At the PBEsol level, CdMg2ZnS4 (P3m1) (P3m1 order with 10% unlike pairs) shows an E_form of -1.06 eV per atom.
According to LDA, MoWSSe3 (#6) (uniaxial [010] strain of +1.6%, laterally clamped) has a calculated minimum vertical band gap of 1.328 eV.
According to HSE06+D3, Hf2SnS5Se (P3m1) (-1.5% biaxial strain in the (0001) plane) has a volume of 22.9 Å³/atom.
At the r2SCAN level, ordered Rb0.4Na0.6Br (#12) (-1% uniaxial strain parallel to [001]) shows a volume of 32.4 Å³/atom.